According to r²SCAN+D3(BJ)-ATM, Bi substituting for Mg in MgGeP2 (I-42d) (1 in 10) has a cell spin magnetic moment of 0.931 Bohr magnetons and a maximum local spin moment of 0.167 Bohr magnetons. At the rSCAN level, a Te_{Ta} center in double perovskite Sr2AlTaO6 (substituted fraction x = 1/4) shows a cell spin magnetic moment of 1 Bohr magnetons and a maximum local spin moment of 0.241 Bohr magnetons. At the N12 level, a Zn_{In} center (next to 1 In and 3 Te) in ordered InTe0.5Se0.5 (P-6m2) (substituted fraction x = 1/16) (remark: doubtful) shows a cell spin magnetic moment of 0.450 Bohr magnetons and a maximum local spin moment of 0.020 Bohr magnetons. According to HSE06 hybrid DFT, a neutral V_{Ba} center (site 2 of 3) in ordered Ba0.75Ca0.25Te (P2/c) (32 atoms per supercell) (remark: doubtful) has a cell spin magnetic moment of 0.500 Bohr magnetons and a maximum local spin moment of 0.168 Bohr magnetons. At the WC level, a Bi_{Cd} center in MgCdSeTe (R3m) (substituted fraction x = 1/16) (remark: doubtful: the moment doesn't fit the electron count, so bands are partly filled on this k-mesh) shows a cell spin magnetic moment of 0.750 Bohr magnetons and a maximum local spin moment of 0.327 Bohr magnetons. At the r2SCAN meta-GGA level, a neutral V_{Sc} center (12-fold site) in Sc2Co12P7 (P-6) (42 atoms per supercell) shows a cell spin magnetic moment of 9.759 Bohr magnetons and a maximum local spin moment of 1.128 Bohr magnetons. At the DFT (PBEsol) level, a Te_{I} center (site 2 of 2) in EuLaI4 (C2/c) (substituted fraction x = 1/16) shows a cell spin magnetic moment of 27.83 Bohr magnetons and a maximum local spin moment of 6.943 Bohr magnetons. According to rVV10, a F_{O} center (2-fold site) in CuSO3 (C2/m) (substituted fraction x = 1/18) has a cell spin magnetic moment of 1.008 Bohr magnetons and a maximum local spin moment of 0.465 Bohr magnetons. At the MS0 level, a Se_{Br} center in Sr3AsClBr2 (P4/mmm) (substituted fraction x = 1/8) (remark: doubtful) shows a cell spin magnetic moment of 0.415 Bohr magnetons and a maximum local spin moment of 0.038 Bohr magnetons. According to SCAN0, a neutral V_{Si} center (site 2 of 2) in SnSi2Ge3 (P63mc) (36 atoms per supercell) (remark: doubtful: the moment doesn't fit the electron count, so bands are partly filled on this k-mesh) has a cell spin magnetic moment of 1 Bohr magnetons and a maximum local spin moment of 0.097 Bohr magnetons. At the DFT (PBEsol) level, Ni substituting for Al in RuAl2 (I4/mmm) (1 in 18) (remark: doubtful) shows a cell spin magnetic moment of 0.106 Bohr magnetons and a maximum local spin moment of 0.047 Bohr magnetons. According to MS-B86bl, a neutral As vacancy in a sheet of Sb3AsS6 (40-atom cell) (remark: doubtful) has a cell spin magnetic moment of 0.500 Bohr magnetons and a maximum local spin moment of 0.034 Bohr magnetons. At the r2SCAN meta-GGA level, a Cd_{Lu} center in YLu2TaO7 (Cmcm) (substituted fraction x = 1/8) shows a cell spin magnetic moment of 1 Bohr magnetons and a maximum local spin moment of 0.512 Bohr magnetons. According to TASK, a neutral Sn vacancy in PdSnSe3 (C2/m) (30-atom cell) (remark: doubtful) has a cell spin magnetic moment of 2 Bohr magnetons. At the r2SCAN meta-GGA level, a neutral V_{Ag} center in Ag2CrGaO4 (C2/m) (32 atoms per supercell) (remark: doubtful) shows a cell spin magnetic moment of 0.338 Bohr magnetons and a maximum local spin moment of 2.495 Bohr magnetons. At the r2SCAN meta-GGA level, a Sc_{Sr} center (12-fold site) in Sr5Bi2O2 (P4/mmm) (substituted fraction x = 1/20) (remark: doubtful: the moment doesn't fit the electron count, so bands are partly filled on this k-mesh) shows a cell spin magnetic moment of 0.750 Bohr magnetons and a maximum local spin moment of 0.242 Bohr magnetons. According to r2SCAN meta-GGA, Lu substituting for Hf in Ba2HfO4 (I4/mmm) (1 in 5) (remark: doubtful) has a cell spin magnetic moment of 1 Bohr magnetons. According to r2SCAN meta-GGA, S substituting for O (site 2 of 5) in Y2VO5 (C2/c) (1 in 20) has a cell spin magnetic moment of 4 Bohr magnetons and a maximum local spin moment of 0.751 Bohr magnetons. At the rVV10 level, a Se_{I} center (site 3 of 4) in HgI2Cl (P1) (substituted fraction x = 1/16) shows a cell spin magnetic moment of 1 Bohr magnetons and a maximum local spin moment of 0.391 Bohr magnetons. According to DFT-LDA, a neutral V_{Zn} center (site 2 of 2) in Mg3Zn4O7 (Imm2) (28 atoms per supercell) has a cell spin magnetic moment of 1.999 Bohr magnetons and a maximum local spin moment of 0.331 Bohr magnetons. At the DFT (PBEsol) level, a neutral V_{Ni} center in CsNiBr3 (P63/mmc) (30 atoms per supercell) shows a cell spin magnetic moment of 8 Bohr magnetons and a maximum local spin moment of 1.261 Bohr magnetons. According to MS-PBEl, a Li_{Si} center (site 2 of 2) in kyanite (Al2SiO5) (P-1) (substituted fraction x = 1/8) has a cell spin magnetic moment of 3 Bohr magnetons and a maximum local spin moment of 0.677 Bohr magnetons. At the HSE06 hybrid DFT level, a neutral Fe-on-V antisite in V3FeGaSe8 (R3m) (26-atom cell) (remark: doubtful: the cells may differ in a second way, such as a distortion that only some of them made, so their differences needn't come from the stated change) shows a cell spin magnetic moment of 17 Bohr magnetons and a maximum local spin moment of 3.324 Bohr magnetons. According to r²SCAN+D3(BJ), a neutral V_{Sn} center in Rb2CdSn (Cmcm) (32 atoms per supercell) (remark: doubtful: the moment doesn't fit the electron count, so bands are partly filled on this k-mesh) has a cell spin magnetic moment of 0.754 Bohr magnetons and a maximum local spin moment of 0.042 Bohr magnetons. According to vdW-DF-cx, a W_{Sb} center in Ca2BiSbO6 (R-3) (substituted fraction x = 1/4) has a cell spin magnetic moment of 1 Bohr magnetons and a maximum local spin moment of 0.496 Bohr magnetons. At the DFT (PBEsol) level, In substituting for Si in Cd4SiSe6 (Cc) (1 in 4) (remark: doubtful) shows a cell spin magnetic moment of 0.112 Bohr magnetons and a maximum local spin moment of 0.030 Bohr magnetons. According to HSE06 hybrid DFT, a neutral v_{O} center (site 6 of 6) in Ti3VO6 (Pm) (30 atoms per supercell) (remark: doubtful) has a cell spin magnetic moment of 1 Bohr magnetons and a maximum local spin moment of 1.952 Bohr magnetons. According to r²SCAN+D3(BJ)-ATM, an Al_{Pd} center in Fr2PdF4 (P4/mmm) (substituted fraction x = 1/4) has a cell spin magnetic moment of 1 Bohr magnetons and a maximum local spin moment of 0.395 Bohr magnetons. At the r²SCAN+D3(BJ) level, a Te_{Se} center in FeRhSe2 (P-4m2) (dopant: Te, 6.25%) (remark: doubtful: the cells may be in different spin or electronic states, so their differences needn't come from the stated change) shows a cell spin magnetic moment of 27.1 Bohr magnetons. According to WC, a Cl_{Te} center (4-fold site) in Sc4N2Te3 (Pnma) (substituted fraction x = 1/12) (remark: doubtful) has a cell spin magnetic moment of 0.325 Bohr magnetons and a maximum local spin moment of 0.067 Bohr magnetons. According to LDA+U, a Fe_{Cr} center in MgCrF6 (R-3) (substituted fraction x = 1/4) has a cell spin magnetic moment of 10 Bohr magnetons and a maximum local spin moment of 3.719 Bohr magnetons. At the r²SCAN+rVV10 level, a neutral Se vacancy (site 1 of 3) in Mo4S4Se3Te (Cm) (24-atom cell) (remark: doubtful) shows a cell spin magnetic moment of 0.125 Bohr magnetons and a maximum local spin moment of 0.083 Bohr magnetons.